First-principles data

crystal, space group, system, theory, remark, result, observed
MnCaF6, "R-3, no. 148", -, SevenNet-l3i5 (machine-learned potential), -, frequency of the lowest Γ-point optical mode (negative values denote imaginary frequencies) 45.15 cm^-1, -
KClF2, "R-3m, no. 166", -, HSE06, -, theoretical Eg^dir 5.302 eV, -
AuPtLa2, "Amm2, no. 38", -, BEEF-vdW, -, mean density of states in a window of roughly ±0.2 eV centred on EF 0.883 states/eV per atom; ⟨vF⟩ 4.292 10⁵ m/s, -
Al3RhIr2, "Cmmm, no. 65", +2% biaxial strain in the (001) plane, SCAN+rVV10, -, volume 13.3 Å³ per atom, -
Au3In, Pmmn, -1% uniaxial strain along [001], PET-MAD-S 1.6 (machine-learned potential), without LO-TO splitting, highest phonon wavenumber at q = 0 (without LO–TO splitting) 139 cm^-1, -
Zn3PbSSe3, "P3m1, no. 156", on the lattice of CdZn3SSe3, PBEsol, without LO-TO splitting, highest phonon wavenumber at q = 0 (without LO–TO splitting) 325 cm^-1, -
cubic spinel Zn2GeO4, -, -, HSE06+BSE, -, index of refraction at 589 nm (excitons included) 2.013, "Zn2GeO4 (R-3): refractive index = 1.769 (at 589 nm, middle principal value)"
Zn3HgCd2S6, "P3m1, no. 156", -1% biaxial strain in the (10-10) plane, PET-MAD-S 1.6+D3(BJ) (machine-learned potential), -, strain energy per atom 1.379 meV atom⁻¹; average of the two in-plane principal stresses (tension taken as positive) -1.006 GPa, -
ordered Hf0.5Zr1.5ZnIn, "I4mm, no. 107", -, LDA, doubtful: it includes the strain energy of another functional's geometry, mixing energy relative to Zr2ZnIn and Hf2ZnIn in the P4/mmm structure -1.169 meV atom⁻¹, -
GaMnInF6, "P312, no. 149", -3% biaxial strain in the (0001) plane, PET-OMat-S (machine-learned potential), -, strain energy per atom 8.326 meV atom⁻¹; average of the two in-plane principal stresses (tension taken as positive) -2.553 GPa, -
Li2RbSb, "R-3m, no. 166", -, LDA, -, frequency of the lowest Γ-point optical mode (negative values denote imaginary frequencies) 54.01 cm^-1, -
ordered Ta0.5Nb0.5PtAu4, "C2/m, no. 12", on the lattice of TaNbPt2Pd8, r2SCAN, -, "nearest-neighbor distance averaged over all atoms 2.747 Å; ⟨dNN⟩ (Au site, 12-fold coordination) 2.793 Å", -
InZnRh2, "P4/mmm, no. 123", -1% biaxial strain in the (110) plane, mBEEF, -, volume 14.6 Å³ per atom, -
In2Sc3ErN6, "P3m1, no. 156", -, PET-OMat-S (machine-learned potential), -, E_f -1.18 eV atom⁻¹, -
In3Ir2Sc3, "P-62m, no. 189", on the lattice of Ti3Ir2In3, r2SCAN, -, e-ph resistivity at 300 K (I ∥ ab) 31.90 μΩ·cm; phonon-induced electrical resistivity in the c direction at 300 K 13.90 μΩ·cm; λep 0.372; mean free path of electrons at 300 K 6.743 nm, -
ReSi, "P213, no. 198", -, vdW-DF3-opt2, -, mean density of states in a window of roughly ±0.2 eV centred on EF 0.653 states/eV per atom, -